Computed values

When the reaction O-H* + Ru(acac)2(CO)2 → O-Ru(acac)(CO)2* + Hacac (Ru(acac)2(CO)2 = bis(acetylacetonato)dicarbonylruthenium) on amorphous SiO2 surface with an OH density of 4.1 nm⁻² (1.45 nm² cell) is calculated with r2SCAN+rVV10 (remark: this method missed its lab check on barriers; an approximate top, which may be no true saddle; crowded by its periodic images; one patch of a glass that a learned potential made; the saddle may be that of another motion; the slab has a lower form), the reaction barrier from the adsorbed state is 1.12 eV and the ETS relative to the separated reactants is -0.21 eV. When the reaction H(g) + Cl* → HCl(g) (abstraction by a radical) at a surface Si atom on Si(001)-(2×1)-Cl surface with the in-plane lattice strained +1.5% from its unstrained value (2.44 nm² cell) is calculated with HSE06-D3(BJ)//r2SCAN+rVV10 (remark: r2SCAN+rVV10 missed its lab check on barriers), the energy barrier measured from the adsorbed state is 0.35 eV, the ETS relative to separated reactants is 0.34 eV, the activation energy of the reverse reaction starting from the adsorbed products is 0.84 eV and the overall kinetic barrier for reaction and desorption (largest cumulative climb between any state and a later one) is 0.35 eV.